Q: What does scalar-relativistic LDA give for the Br–Pt pair (neutral atoms, isolated) (lowest electronic state found, relative to the separated-atom limit) (remark: not checked against measurements; lacks spin-orbit coupling, which matters here)?
A: The interaction potential at an internuclear distance of 1.1 Å is 132.6 eV, the interaction potential at an internuclear distance of 1.2 Å is 81.22 eV, the interaction potential at an internuclear distance of 1.3 Å is 49.24 eV, the interaction potential at an internuclear distance of 1.4 Å is 29.01 eV, the interaction potential at an internuclear distance of 1.5 Å is 16.10 eV and the interaction potential at an internuclear distance of 1.6 Å is 7.852 eV.

Q: What does HSE06-D3(BJ)//r2SCAN+rVV10 give for the reaction Si-H* + GeH4 → Si-GeH3* + H2 on H-terminated Si(110) (one H per top-layer Si atom) (1.25 nm² supercell) (remark: r2SCAN+rVV10 missed its lab check on barriers)?
A: The barrier height measured from the adsorbed state is 2.42 eV and the transition-state energy relative to the separated reactants is 2.21 eV.

Q: What does HSE06 give for a Si dangling bond (three Si back bonds) near the interface of HfO$_{2}$/SiO$_{2}$/Si(001) (0.6 Å into the Si from interface 4, the lower (001) face of Si against SiO2, total charge 0, reaction: Si-H → bare Si + H on a nearby anion) (remark: one path at one site in one model; this method missed its lab check)?
A: The E$_{TS}$ − E$_{IS}$ is 2.22 eV.

Task: estimate the HSE06-D3(BJ)//r2SCAN+rVV10 result for tetrakis(dimethylamido)hafnium adsorbed on a full inhibitor layer of bis(dimethylamino)dimethylsilane (bound by SiMe2(NMe2)2 + H* → SiC4H12N* + C2H7N; 2.1 per nm²), less one molecule per cell, on a-SiO$_{2}$ slab with 4.1 surface OH per nm² (1.45 nm² supercell) (remark: not checked against measurements; one patch of a glass that a learned potential made; the reference layer relaxed to a lower form; the slab has a lower form).
Answer: E$_{ads}$ of the molecule (negative = bound) -0.91 eV